Compound  System  Theory  Remark  Result
single gas-phase pair of neutral N and Os atoms  vs. Ecm, classical scattering on the repulsive part of V(r), lowest state found  scalar-relativistic ωB97M-V  not checked against measurements  transport cross section at 100 eV 2.61 Å²; transport cross section at 300 eV 1.66 Å²; transport cross section at 1000 eV 0.872 Å²; transport cross section at 3000 eV 0.418 Å²
single gas-phase pair of neutral Cd and Re atoms  vs. Ecm, classical scattering on the repulsive part of V(r), lowest state found  scalar-relativistic MP2  not checked against measurements; less sure, as one determinant describes the pair poorly  transport cross section at 100 eV 5.45 Å²
single gas-phase pair of neutral Ni and Pt atoms  vs. Ecm, classical scattering on the repulsive part of V(r), lowest state found  scalar-relativistic LDA  not checked against measurements  transport cross section at 100 eV 4.19 Å²; transport cross section at 300 eV 2.76 Å²; transport cross section at 1000 eV 1.60 Å²; transport cross section at 3000 eV 0.907 Å²
single gas-phase pair of neutral O and Te atoms  vs. Ecm, classical scattering on the repulsive part of V(r), lowest state found  scalar-relativistic ωB97M-V  not checked against measurements  transport cross section at 100 eV 3.15 Å²; transport cross section at 300 eV 1.88 Å²; transport cross section at 1000 eV 0.913 Å²; transport cross section at 3000 eV 0.416 Å²
single gas-phase pair of neutral Cr and Cu atoms  vs. Ecm, classical scattering on the repulsive part of V(r), lowest state found  scalar-relativistic MP2  not checked against measurements; less sure, as one determinant describes the pair poorly  transport cross section at 100 eV 3.23 Å²; transport cross section at 300 eV 1.97 Å²; transport cross section at 1000 eV 1.05 Å²; transport cross section at 3000 eV 0.552 Å²
single gas-phase pair of neutral W and Ir atoms  vs. Ecm, classical scattering on the repulsive part of V(r), lowest state found  scalar-relativistic r2SCAN  not checked against measurements  transport cross section at 100 eV 5.11 Å²; transport cross section at 300 eV 3.54 Å²; transport cross section at 1000 eV 2.17 Å²; transport cross section at 3000 eV 1.29 Å²
single gas-phase pair of neutral K and Ir atoms  vs. Ecm, classical scattering on the repulsive part of V(r), lowest state found  scalar-relativistic ωB97M-V  not checked against measurements  transport cross section at 100 eV 4.16 Å²; transport cross section at 300 eV 2.65 Å²; transport cross section at 1000 eV 1.48 Å²; transport cross section at 3000 eV 0.772 Å²
single gas-phase pair of neutral B and Rh atoms  vs. Ecm, classical scattering on the repulsive part of V(r), lowest state found  scalar-relativistic r2SCAN  not checked against measurements  transport cross section at 100 eV 2.25 Å²; transport cross section at 300 eV 1.34 Å²; transport cross section at 1000 eV 0.620 Å²; transport cross section at 3000 eV 0.269 Å²
single gas-phase pair of neutral O and Rb atoms  vs. Ecm, classical scattering on the repulsive part of V(r), lowest state found  scalar-relativistic CCSD(T)  not checked against measurements  transport cross section at 100 eV 2.63 Å²; transport cross section at 300 eV 1.59 Å²; transport cross section at 1000 eV 0.757 Å²; transport cross section at 3000 eV 0.335 Å²
single gas-phase pair of neutral Kr and Hf atoms  vs. Ecm, classical scattering on the repulsive part of V(r), lowest state found  scalar-relativistic ωB97M-V  not checked against measurements  transport cross section at 100 eV 5.14 Å²; transport cross section at 300 eV 3.20 Å²; transport cross section at 1000 eV 1.77 Å²; transport cross section at 3000 eV 0.983 Å²
single gas-phase pair of neutral H and Sn atoms  vs. Ecm, classical scattering on the repulsive part of V(r), lowest state found  scalar-relativistic LDA  not checked against measurements  transport cross section at 100 eV 1.14 Å²; transport cross section at 300 eV 0.538 Å²; transport cross section at 1000 eV 0.199 Å²; transport cross section at 3000 eV 0.0640 Å²
single gas-phase pair of neutral C and Al atoms  vs. Ecm, classical scattering on the repulsive part of V(r), lowest state found  scalar-relativistic Hartree-Fock  not checked against measurements  transport cross section at 100 eV 1.80 Å²; transport cross section at 300 eV 0.875 Å²; transport cross section at 1000 eV 0.360 Å²; transport cross section at 3000 eV 0.126 Å²
single gas-phase pair of neutral Mo and I atoms  vs. Ecm, classical scattering on the repulsive part of V(r), lowest state found  scalar-relativistic LDA  not checked against measurements  transport cross section at 100 eV 5.57 Å²; transport cross section at 300 eV 3.52 Å²; transport cross section at 1000 eV 1.92 Å²; transport cross section at 3000 eV 1.04 Å²
an isolated pair of neutral Si and Ti atoms  lowest electronic state found, classical scattering by the repulsive part of the potential, by centre-of-mass energy  scalar-relativistic ωB97M-V  not checked against measurements  transport cross section at 100 eV 3.17 Å²; transport cross section at 300 eV 1.83 Å²; transport cross section at 1000 eV 0.808 Å²; transport cross section at 3000 eV 0.359 Å²
single gas-phase pair of neutral As and Au atoms  vs. Ecm, classical scattering on the repulsive part of V(r), lowest state found  scalar-relativistic Hartree-Fock  not checked against measurements  transport cross section at 100 eV 4.85 Å²; transport cross section at 300 eV 3.18 Å²; transport cross section at 1000 eV 1.80 Å²; transport cross section at 3000 eV 0.994 Å²
an isolated pair of neutral Y atoms  lowest electronic state found, classical scattering by the repulsive part of the potential, by centre-of-mass energy  scalar-relativistic LDA  not checked against measurements  transport cross section at 100 eV 4.96 Å²; transport cross section at 300 eV 3.10 Å²; transport cross section at 1000 eV 1.63 Å²; transport cross section at 3000 eV 0.847 Å²
single gas-phase pair of neutral Y and Pb atoms  vs. Ecm, classical scattering on the repulsive part of V(r), lowest state found  scalar-relativistic LDA  not checked against measurements  transport cross section at 100 eV 5.72 Å²; transport cross section at 300 eV 3.62 Å²; transport cross section at 1000 eV 2.05 Å²; transport cross section at 3000 eV 1.13 Å²
single gas-phase pair of neutral As and Pt atoms  vs. Ecm, classical scattering on the repulsive part of V(r), lowest state found  scalar-relativistic MP2  not checked against measurements  transport cross section at 100 eV 4.71 Å²; transport cross section at 300 eV 3.13 Å²; transport cross section at 1000 eV 1.77 Å²; transport cross section at 3000 eV 0.984 Å²
an isolated pair of neutral Ca and Ir atoms  lowest electronic state found, classical scattering by the repulsive part of the potential, by centre-of-mass energy  scalar-relativistic LDA  not checked against measurements  transport cross section at 100 eV 4.03 Å²; transport cross section at 300 eV 2.63 Å²; transport cross section at 1000 eV 1.49 Å²; transport cross section at 3000 eV 0.789 Å²
single gas-phase pair of neutral As and Re atoms  vs. Ecm, classical scattering on the repulsive part of V(r), lowest state found  scalar-relativistic MP2  not checked against measurements  transport cross section at 100 eV 4.74 Å²; transport cross section at 300 eV 3.03 Å²; transport cross section at 1000 eV 1.71 Å²
single gas-phase pair of neutral C and Mo atoms  vs. Ecm, classical scattering on the repulsive part of V(r), lowest state found  scalar-relativistic r2SCAN  not checked against measurements  transport cross section at 100 eV 2.40 Å²; transport cross section at 300 eV 1.44 Å²; transport cross section at 1000 eV 0.678 Å²; transport cross section at 3000 eV 0.297 Å²
single gas-phase pair of neutral P and Se atoms  vs. Ecm, classical scattering on the repulsive part of V(r), lowest state found  scalar-relativistic MP2  not checked against measurements  transport cross section at 100 eV 3.58 Å²; transport cross section at 300 eV 2.05 Å²; transport cross section at 1000 eV 1.03 Å²
single gas-phase pair of neutral F and Zn atoms  vs. Ecm, classical scattering on the repulsive part of V(r), lowest state found  scalar-relativistic Hartree-Fock  not checked against measurements  transport cross section at 100 eV 2.48 Å²; transport cross section at 300 eV 1.40 Å²; transport cross section at 1000 eV 0.665 Å²; transport cross section at 3000 eV 0.306 Å²
single gas-phase pair of neutral Ti and Tl atoms  vs. Ecm, classical scattering on the repulsive part of V(r), lowest state found  scalar-relativistic ωB97M-V  not checked against measurements  transport cross section at 100 eV 4.82 Å²; transport cross section at 300 eV 2.95 Å²; transport cross section at 1000 eV 1.61 Å²; transport cross section at 3000 eV 0.861 Å²
single gas-phase pair of neutral Mn and Pt atoms  vs. Ecm, classical scattering on the repulsive part of V(r), lowest state found  scalar-relativistic PBE0  not checked against measurements  transport cross section at 100 eV 4.16 Å²; transport cross section at 300 eV 2.71 Å²; transport cross section at 1000 eV 1.57 Å²; transport cross section at 3000 eV 0.872 Å²
an isolated pair of neutral N and P atoms  lowest electronic state found, classical scattering by the repulsive part of the potential, by centre-of-mass energy  scalar-relativistic ωB97M-V  not checked against measurements  transport cross section at 100 eV 2.00 Å²; transport cross section at 300 eV 1.04 Å²; transport cross section at 1000 eV 0.428 Å²; transport cross section at 3000 eV 0.165 Å²
an isolated pair of neutral H and Ag atoms  lowest electronic state found, classical scattering by the repulsive part of the potential, by centre-of-mass energy  scalar-relativistic MP2  not checked against measurements  transport cross section at 100 eV 1.02 Å²; transport cross section at 300 eV 0.512 Å²; transport cross section at 1000 eV 0.188 Å²; transport cross section at 3000 eV 0.0600 Å²
single gas-phase pair of neutral S and Se atoms  vs. Ecm, classical scattering on the repulsive part of V(r), lowest state found  scalar-relativistic MP2  not checked against measurements  transport cross section at 100 eV 3.66 Å²; transport cross section at 300 eV 2.13 Å²; transport cross section at 1000 eV 1.05 Å²
an isolated pair of neutral Ar and Sr atoms  lowest electronic state found, classical scattering by the repulsive part of the potential, by centre-of-mass energy  scalar-relativistic MP2  not checked against measurements; less sure, as one determinant describes the pair poorly  transport cross section at 100 eV 4.54 Å²; transport cross section at 300 eV 2.57 Å²; transport cross section at 1000 eV 1.21 Å²
an isolated pair of neutral Hf and Ir atoms  lowest electronic state found, classical scattering by the repulsive part of the potential, by centre-of-mass energy  scalar-relativistic r2SCAN  not checked against measurements  transport cross section at 100 eV 5.01 Å²; transport cross section at 300 eV 3.47 Å²; transport cross section at 1000 eV 2.13 Å²; transport cross section at 3000 eV 1.27 Å²
an isolated pair of neutral I and Xe atoms  lowest electronic state found, classical scattering by the repulsive part of the potential, by centre-of-mass energy  scalar-relativistic ωB97M-V  not checked against measurements  transport cross section at 100 eV 6.64 Å²; transport cross section at 300 eV 4.04 Å²; transport cross section at 1000 eV 2.20 Å²; transport cross section at 3000 eV 1.16 Å²
single gas-phase pair of neutral Ne and Ta atoms  vs. Ecm, classical scattering on the repulsive part of V(r), lowest state found  scalar-relativistic LDA  not checked against measurements  transport cross section at 100 eV 3.22 Å²; transport cross section at 300 eV 1.93 Å²; transport cross section at 1000 eV 1.02 Å²; transport cross section at 3000 eV 0.508 Å²